Simulation summary

formula  space group  theory  average of the 9 shortest interatomic distances from the Na site [Å]
NaSb  P2_1/c, #14  r²SCAN  3.438